Calculated properties

We ran DFT-r2SCAN on a Cr interstitial (Cr_i) in tetragonal hafnium dioxide (remark: this charge state isn't settled) and found that its minimum Cr–O interatomic distance in charge state +6 is 1.75 Å, its minimum Cr–O interatomic distance in charge state +5 is 1.79 Å, its minimum Cr–O interatomic distance in charge state +4 is 1.80 Å, its minimum Cr–O interatomic distance in charge state +3 is 1.93 Å, its minimum Cr–O interatomic distance in charge state +1 is 2.02 Å and its minimum Cr–O interatomic distance in charge state 0 is 2.03 Å. When Cr on Li's site in ferroelectric LiNbO3 (R3c) is calculated with DFT-HSE06, the minimum Cr–O interatomic distance in charge state +5 is 1.66 Å, the displacement of Cr from the lattice site in charge state +5 is 0.09 Å, the minimum Cr–O interatomic distance in charge state +4 is 1.63 Å, the displacement of Cr from the lattice site in charge state +4 is 0.16 Å, the minimum Cr–O interatomic distance in charge state +3 is 1.80 Å and the displacement of Cr from the lattice site in charge state +3 is 0.20 Å. We ran DFT-HSE06 on a Cr interstitial (Cr_i) in α-aluminium oxide (remark: the guest may have taken a host atom's site) and found that its minimum Cr–O interatomic distance in charge state +4 is 1.75 Å and its minimum Cr–O interatomic distance in charge state +3 is 1.90 Å.